Calculated properties

We ran HSE06 on r²SCAN geometries on a Zn atom (bonded to 4 O at 1.93 to 2.00 Å) in a-InGaZnO4 cooled at a rate of 3 × 10¹² K/s (no defects, quench #7) (remark: such values missed their lab check; a learned potential made the glass) and found that its ⁶⁷Zn quadrupolar coupling constant C_Q is -12.0 MHz.